First-principles data

compound, symmetry, theory, remark, lowest optical-branch frequency at the BZ center (negative for an imaginary mode) [cm-1]
tetragonal Hf3 In1 Zn2, #123, PET-OMat-S (machine-learned potential), -, 61.26
rhombohedral Au4 In2 Sb1, #166, r2SCAN, doubtful: it relaxed to a cell whose proportions differ from the given one's by over 8%, 39.52
monoclinic Mo1 S1 Se3 W1, #6, PET-MAD-S 1.6+D3(BJ) (machine-learned potential), -, 21.31
monoclinic Ag2 Br4 Pb1, #12, PBEsol, -, 12.06